Calculated properties

At the PET-MAD, on structures that it relaxed and DFT didn't level, the (310) surface of Co3In6Te (I4/mmm) (remark: on (310), C next to Co, O to In) shows an energy barrier for dissociating gaseous CO2 on the surface from a machine learning force field (MLFF), with structures optimised by the same model of 0.43 eV, an activation energy for CO2* dissociation (ML potential energies and geometries) of 0.74 eV, an ETS for CO2 dissociation (relaxed and evaluated with an ML potential) of 0.43 eV and a machine-learned force field (MLFF) energy of side-by-side CO2 dissociation products at MLFF-optimized geometries of -0.18 eV.